Computed values

amorphous InGaZnO4 of low density (5.24 g/cm³), Ga atom (bonded to 4 O; 3.74 Å from the defect) at interstitial H (charge +1; as a hydroxyl; nearest metals In at 2.6 Å, In at 2.6 Å, In at 2.9 Å, Ga at 3.1 Å and In at 3.1 Å); HSE06 on r²SCAN geometries (remark: such values missed their lab check; a learned potential made the glass); gallium-71 quadrupolar coupling C_Q: -19.5 MHz
a-InGaZnO (In:Ga:Zn = 1:1:2), Ga atom (with a share of the trapped electrons; neighbours O at 1.90, 1.93 and 2.14 Å; nearest metal Ga at 2.55 Å; 1.46 Å from the defect) at an O vacancy (charge 0; the missing O was bonded to 2 Ga and 1 Zn; nearest metals Ga at 1.5 Å, Ga at 1.8 Å, Ga at 3.2 Å, Zn at 3.3 Å and Zn at 3.4 Å); HSE06 on r²SCAN geometries (remark: such values missed their lab check; a learned potential made the glass; includes a lasting rearrangement of the glass; the sign means little, as η is near 1); gallium-71 quadrupolar coupling C_Q: -22.9 MHz; electric field gradient asymmetry parameter: 1
amorphous Ga2O3 (a-Ga2O3), Ga atom (bonded to 4 O; 3.54 Å from the defect) at an O vacancy holding two H (charge +2; as one H on metal and a hydroxyl; the missing O was bonded to 3 Ga; nearest metals Ga at 1.8 Å, Ga at 1.9 Å, Ga at 2.4 Å, Ga at 3.1 Å and Ga at 3.5 Å); r2SCAN (remark: such values missed their lab check; a learned potential made the glass); gallium-71 quadrupolar coupling C_Q: 33.5 MHz; electric field gradient asymmetry parameter: 0.24
amorphous indium-gallium oxide (1:1 In:Ga), Ga atom (bonded to 5 O; to 6 O without the defect; 2.19 Å from the defect) at an O vacancy (charge +2; the missing O was bonded to 1 In and 2 Ga; nearest metals In at 2.1 Å, Ga at 2.2 Å, Ga at 2.3 Å, Ga at 2.7 Å and Ga at 3.2 Å); r2SCAN (remark: such values missed their lab check; a learned potential made the glass; includes a lasting rearrangement of the glass); gallium-71 quadrupolar coupling C_Q: 20.0 MHz; electric field gradient asymmetry parameter: 0.25